Computed values

Calculations on an N dangling bond bonded to two Si, close to the interface of Si3N4 on polar GaN faces (5.2 Å into the amorphous Si3N4 from interface 1, the Ga face, (0001), of GaN against Si3N4, total charge 0, reaction: N• + H2 → N-H + H) with LC-ωPBE (remark: one path at one site in one model; not checked against measurements) yield an initial-state energy, EIS, with the lone neutral dangling bond and H2 in the gas phase as the energy zero of 0.45 eV, an energy of the transition state with respect to the neutral dangling bond plus free H2 of 1.14 eV, a ΔEFS vs. DB⁰ + H2(g) of 0.12 eV and a ΔE_rxn (separated reactants → separated products) of -0.06 eV.
Calculations on the reaction HfCl4 → HfCl3* + Cl* (opening one of the surface's Si-O bonds) on dried a-SiO2 substrate with strained Si exposed at the surface and free OH at 1.4 groups/nm² (1.45 nm² of surface per supercell) with r2SCAN+rVV10 (remark: one patch of a glass that a learned potential made; the slab has a lower form) yield a Hf–O separation at the saddle point for the bond that forms of 1.95 Å, a Cl–Si separation at the saddle point for the bond that forms of 2.91 Å, a Hf–Cl separation at the saddle point for the bond that breaks of 2.45 Å, an O–Si separation at the saddle point for the bond that breaks of 3.19 Å, a lower bound on the saddle-point imaginary frequency of 162 1/cm and a zero-point energy of the transition state less that of the separated reactants of 0.00 eV.